the reaction Hf(NH3)Br4* → Hf(HBr)(NH2)Br3* on Hf/N-terminated HfN(100) / optB88-vdW//rev-vdW-DF2 (remark: this method puts whole depositions too far uphill) / ΔrE for separately adsorbed species 1.51 eV
zinc blende carborundum, interstitial Zr diffusion, path: the lowest for long-range travel, charge +2 / HSE06 hybrid DFT (remark: a change of spin could lower the barrier; a rival form or path lies close; not checked against measurements) / activation volume for migration (positive when the barrier increases with pressure) 2.5 Å³ / biaxial strain sensitivity of the activation energy for migration, (001) plane, tension positive, signed minimum over orientations -58 meV/% / strain derivative of the migration barrier for biaxial strain in the (001) plane (tensile positive), maximum over orientations -37 meV/% / (∂Em/∂ε)_min over orientations, uniaxial stress along [110], tension positive -81 meV/% / upper limit over orientations of the slope of hopping barrier versus tensile strain, uniaxial loading along [110] 42 meV/%
gaseous MoCp(NH2), name: amido(cyclopentadienyl)molybdenum / G0W0@ωB97X-D3(BJ)//ωB97X-D3(BJ) (remark: not checked against measurements) / electron binding energy of occupied level 7, numbered downward from the highest with degenerate levels taken together 9.6 eV / electron binding energy of occupied level 8, numbered downward from the highest with degenerate levels taken together 10.0 eV / electron binding energy of occupied level 9, numbered downward from the highest with degenerate levels taken together 12.1 eV / electron binding energy of occupied level 10, numbered downward from the highest with degenerate levels taken together 13.1 eV / electron binding energy of occupied level 11, numbered downward from the highest with degenerate levels taken together 13.7 eV / electron binding energy of occupied level 12, numbered downward from the highest with degenerate levels taken together 13.9 eV
amorphous Ga-Zn mixed oxide with a molar Ga-to-Zn ratio of 1:1, O atom (bonded to 2 Ga and 1 Zn; 3.25 Å from the defect) at an O vacancy (charge 0; the missing O was bonded to 2 Ga and 1 Zn; nearest metals Ga at 1.4 Å, Zn at 1.8 Å, Ga at 2.0 Å, Zn at 3.1 Å and Zn at 3.2 Å) / LAK on r2SCAN geometries (remark: such values missed their lab check; a learned potential made the glass) / C_Q (e²qQ/h) of ¹⁷O -3.00 MHz
an O vacancy near the interface of SiO2 on relaxed Si0.25Ge0.75(001), 3.1 Å into the amorphous SiO2 from interface 1, at a site bonded to 2 Si / HSE06 hybrid DFT (remark: one site in one model) / net spin moment of the cell at charge +1 1 Bohr magnetons / shortest Si-Si distance across the vacancy in charge state +1 4.22 angstrom / highest Hirshfeld atomic spin density, on Si, q = +1 0.67 Bohr magnetons
adsorbed B on Si-terminated tetragonal WSi2(112), B at 1.2 at./nm², strongest binding site / r2SCAN+rVV10 on rescaled rev-vdW-DF2 geometries (remark: the same calculation in rev-vdW-DF2 missed its lab check on pure metals; metastable, as a structure with a displaced host atom lies lower) / adsorption energy of B relative to gas-phase BH3 − 3/2 H2 (negative = exothermic) 0.25 eV
near-interface O vacancy in Al2SiO5/GaN(0001), d = 2.5 Å into a-Al2SiO5 from interface 2 (GaN N face (000-1) / Al2SiO5), site bonded to 1×Al + 1×Si / r2SCAN meta-GGA (remark: one site in one model; a metastable level in HSE06; a nearby site is lower; a lower state of another sort isn't counted; not converged with the cell's size; a lower structure may be missing; the same calculation in HSE06 missed its lab check) / +2/+1 trap level above the GaN valence band edge 1.71 eV
clean ZrN(100), ordered monolayer of the amine C12H27N (R-NH2 → RNH2*, R = dodecyl), Γ = 4.77 molecules nm⁻², 1/cell / r2SCAN+rVV10 on rev-vdW-DF2 geometries (remark: not checked against measurements) / reaction energy per molecule relative to the uncoated surface and gas-phase molecules (negative = favorable) -1.90 eV / φ (uncoated substrate) 2.28 eV
amorphous InGaZnO_x (In/Ga/Zn molar ratio 2/3/1), In atom (bonded to 6 O; 2.58 Å from the defect) at interstitial H (charge -1; as a hydroxyl; nearest metals Ga at 2.4 Å, Ga at 2.5 Å, In at 2.6 Å, Ga at 2.8 Å and In at 3.2 Å) / LAK on r2SCAN geometries (remark: such values missed their lab check, which had only other elements; a learned potential made the glass; the structure isn't a minimum in HSE06; metals trap two of the electrons, and in HSE06 such forms are almost never as stable as charge +1) / ¹¹⁵In quadrupolar coupling constant C_Q 129 MHz
single Na atom adsorbed on monolayer 1T-PtS2 / transition-state theory on rev-vdW-DF2 with r2SCAN+rVV10's prefactor (remark: the same calculation in r2SCAN+rVV10 missed its lab check on barriers) / adatom hop rate per path along the easy diffusion direction at 25 °C 1.1e+11 s⁻¹
silver interstitial in hydrogenated SiCN glass, 39 at.% hydrogen, +2 charge state, Fermi level at the middle of the gap, averaged over supercells using the most stable site in each / r2SCAN meta-GGA (remark: not checked against measurements; the glass is a bond-switching model; charge or spin leaves the guest in some cells) / solution energy referenced to bulk Ag 4.72 eV / solution energy relative to a free Ag atom 1.85 eV
fluorinated (001)-oriented m-HfO2 slab with 7.6 bridge-bonded F atoms per nm², C atom (bonded to 3 F and C; C-F 1.31 to 1.42 Å, C-C 1.55 Å) of intact adsorbed hexafluoroacetylacetone (enol), surface coverage 0.95 nm⁻² / r2SCAN ΔSCF on r2SCAN+rVV10 geometries (remark: not checked against measurements; one of several forms of this termination; the surface is metastable, as it has a lower form; at best metastable, as a reacted form is lower) / C 1s photoelectron binding-energy shift ΔEb measured from the C of a free hexafluoroacetylacetone (Hhfac) molecule that is bonded to 3 F and C at heavy-atom distances of 1.34, 1.34, 1.34 and 1.52 Å -0.66 eV / initial-state part of the C 1s shift (relative to C bonded to 3 F and C in gaseous Hhfac, 1.34, 1.34, 1.34 and 1.52 Å from its heavy neighbours) 0.53 eV / final-state (screening) part of the C 1s shift (relative to C bonded to 3 F and C in gaseous Hhfac, 1.34, 1.34, 1.34 and 1.52 Å from its heavy neighbours) -1.19 eV